Computed values

orthorhombic TiPN$_{3}$ (Amm2) / vdW-DF-cx / E$_{f}$ -1.1 eV per atom
hexagonal FeLaGe (P$\bar{6}$2m) / SevenNet-0 (machine-learned potential) / E$_{f}$ -0.4 eV per atom
monoclinic ZrHfO$_{4}$ (P2$_{1}$/c) / GGA-PBEsol (remark: doubtful: it includes the strain energy of another functional's geometry) / E$_{f}$ -3.6 eV per atom
trigonal PbSi$_{5}$C$_{5}$Sn (P3m1) / GGA-PBEsol / E$_{f}$ 0.2 eV per atom
Rb2LiRhF6 (P-3m1) / GGA-PBE (remark: doubtful: it includes the strain energy of another functional's geometry) / E$_{f}$ -2.3 eV per atom
InAl2AsSb2 (Cm) / DFT-LDA (remark: doubtful: it includes the strain energy of another functional's geometry) / E$_{f}$ -0.2 eV per atom
Pb2ZrSnO6 (P4/mmm) / GGA-PBE / E$_{f}$ -1.9 eV per atom
orthorhombic W$_{3}$ZrS$_{8}$ (Pmm2) / PBE+D3(BJ) / E$_{f}$ -1.0 eV per atom
triclinic Al$_{2}$GaInSc$_{2}$N$_{6}$ (P1) / GGA-PBEsol / E$_{f}$ -1.1 eV per atom
tetragonal ZnSrNF (P4/nmm) / GGA-PBEsol / E$_{f}$ -1.6 eV per atom
tetragonal RuZrSr$_{2}$O$_{6}$ (I4/m) / SCAN (remark: doubtful: it includes the strain energy of another functional's geometry) / E$_{f}$ -2.8 eV per atom
tetragonal Ge$_{2}$OS (P$\bar{4}$m2) / rev-vdW-DF2 / E$_{f}$ -0.4 eV per atom
Ca3CoGe5O14 (P321) / PBE+U / E$_{f}$ -2.5 eV per atom
tetragonal RuTiSr$_{2}$O$_{6}$ (P4/mmm) / GGA-PBEsol / E$_{f}$ -2.6 eV per atom
orthorhombic ZnCdSiO$_{4}$ (Imma) / PBE+D3(BJ) (remark: doubtful: it includes the strain energy of another functional's geometry) / E$_{f}$ -1.7 eV per atom
hexagonal TlGaBi$_{2}$O$_{6}$ (P$\bar{6}$m2) / GGA-PBE (remark: doubtful: it includes the strain energy of another functional's geometry) / E$_{f}$ -1.1 eV per atom